Task: estimate the anisotropic Eliashberg theory in PBEsol result for MoTi2 in P-3m1.
Answer: superconducting temperature by anisotropic Eliashberg theory 9.3 K

Q: What does r2SCAN meta-GGA give for Mg2NaRbF6 in P4mm?
A: The formation energy is -3.5 eV per atom.

Q: What does r2SCAN meta-GGA give for Nb2CS MAX phase?
A: The formation energy is -0.9 eV per atom.

Q: What does r2SCAN meta-GGA give for LaRu2Si2 in I4/mmm?
A: The volume is 18 Å³ per atom.

Task: estimate the r2SCAN+rVV10 result for YOTeI in P4/nmm.
Answer: magnetic moment 0.0 μB per atom

Q: What does r2SCAN meta-GGA give for Cs6LiO2 in Cmmm?
A: The magnetic moment is 0.0 μB per atom.

Q: What does r2SCAN+rVV10 give for potassium plumbite in P-1?
A: The calculated least direct gap is 2.17 eV.

Task: estimate the r2SCAN meta-GGA result for W2Nb3TiO7 in Pmmm.
Answer: volume 12 Å³ per atom

Task: estimate the r2SCAN meta-GGA result for Ir6MoLi in P-6m2.
Answer: volume 14 Å³ per atom

Task: estimate the the Bethe-Salpeter equation (on r2SCAN's bands) result for Rb2Ge2O5 in R32 (gap: G0W0).
Answer: binding energy of the lowest singlet exciton by the Bethe-Salpeter equation 1.212 eV, height of the first bright exciton above the lowest singlet 0.000 meV, separation of the lowest singlet from the first that isn't dark 0.000 meV, total oscillator strength of the first bright exciton 0.69 per nm³, best-polarised oscillator strength of the first bright exciton 1.0 per nm³ and height of the lowest singlet exciton above the lowest triplet 294.4 meV

Q: What does r2SCAN+rVV10 give for GeF3 in R-3?
A: The formation energy is -2.5 eV per atom.

Q: What does r2SCAN+D4 give for CdB26N26 in P321?
A: The volume is 13 Å³ per atom.

Task: estimate the r2SCAN+rVV10 result for TaO4Cl in Cc.
Answer: magnetic moment 0.0 μB per atom

Q: What does r2SCAN meta-GGA give for antiperovskite Mg3AsN in Pm-3m?
A: The volume is 15 Å³ per atom.

Q: What does GGA-PBEsol give for Ag3MgCa2 in R-3m?
A: The phonon-limited resistivity at 300 K is 10 μΩ cm.

Task: estimate the Boltzmann equation in r2SCAN result for BaCeN2 in P63/mmc.
Answer: mean lattice thermal conductivity at 300 K by the Boltzmann equation in r2SCAN 2.98 W/(m K)